{"compound": "PtTi2Zn", "space_group": "#139", "method": "r2SCAN", "modulus of the Ti atomic spin moment with SO coupling [μB]": 0.66}
{"compound": "Al2AuMo", "space_group": "#123", "method": "r2SCAN", "modulus of the Mo atomic spin moment with SO coupling [μB]": 0.63}
{"compound": "Li3Sr2USe6", "space_group": "C2/m", "method": "r2SCAN+rVV10", "modulus of the U atomic spin moment with SO coupling [μB]": 1.23}
{"compound": "CuO6PoRa2", "space_group": "#139", "method": "r2SCAN", "modulus of the Cu atomic spin moment with SO coupling [μB]": 0.53}
{"compound": "Cl5CsMnTl2", "space_group": "#140", "method": "r2SCAN+U+rVV10", "modulus of the Mn atomic spin moment with SO coupling [μB]": 4.30}
{"compound": "NaHg2MnCl8", "space_group": "P-1", "method": "r2SCAN+U+rVV10", "modulus of the Mn atomic spin moment with SO coupling [μB]": 3.76, "total spin moment M_spin with spin–orbit coupling (SOC) [μB per formula unit]": 4.00}
{"compound": "BiF6Fe", "space_group": "#148", "method": "r2SCAN+U", "modulus of the Fe atomic spin moment with SO coupling [μB]": 4.09}
{"compound": "Al2FeIr", "space_group": "#123", "method": "r2SCAN", "modulus of the Fe atomic spin moment with SO coupling [μB]": 2.12}
{"compound": "Br6K2NpRb", "space_group": "#14", "method": "r2SCAN+U", "modulus of the Np atomic spin moment with SO coupling [μB]": 3.65, "total spin moment M_spin with spin–orbit coupling (SOC) [μB per formula unit]": 3.88}
{"compound": "Eu2OsH6", "space_group": "Fm-3m", "method": "r2SCAN", "modulus of the Eu atomic spin moment with SO coupling [μB]": 6.74, "total spin moment M_spin with spin–orbit coupling (SOC) [μB per formula unit]": 13.95}
{"compound": "Ce2N4NpU", "space_group": "#10", "method": "r2SCAN", "modulus of the Ce atomic spin moment with SO coupling [μB]": 0.55, "modulus of the U atomic spin moment with SO coupling [μB]": 1.07, "modulus of the Np atomic spin moment with SO coupling [μB]": 2.65}
{"compound": "Fr2Cu3NiF10", "space_group": "P-1", "method": "r2SCAN+U", "modulus of the Cu atomic spin moment with SO coupling [μB]": 0.75, "modulus of the Ni atomic spin moment with SO coupling [μB]": 1.72, "total spin moment M_spin with spin–orbit coupling (SOC) [μB per formula unit]": 0.99}
{"compound": "F6Fr2MnNi", "space_group": "#160", "method": "r2SCAN+U", "modulus of the Ni atomic spin moment with SO coupling [μB]": 1.74, "modulus of the Mn atomic spin moment with SO coupling [μB]": 4.28, "total spin moment M_spin with spin–orbit coupling (SOC) [μB per formula unit]": 2.00}
{"compound": "Cs2NpSe4", "space_group": "I4/mmm", "method": "r2SCAN+rVV10", "modulus of the Np atomic spin moment with SO coupling [μB]": 1.95, "modulus of the Se atomic spin moment with SO coupling [μB]": 0.20, "total spin moment M_spin with spin–orbit coupling (SOC) [μB per formula unit]": 0.97}
{"compound": "Al3HfSc2", "space_group": "#74", "method": "r2SCAN", "modulus of the Sc atomic spin moment with SO coupling [μB]": 0.24, "total spin moment M_spin with spin–orbit coupling (SOC) [μB per formula unit]": 0.75}
{"compound": "Sc5In2Sb", "space_group": "I4/mcm", "method": "r2SCAN", "modulus of the Sc atomic spin moment with SO coupling [μB]": 0.30, "total spin moment M_spin with spin–orbit coupling (SOC) [μB per formula unit]": 2.36}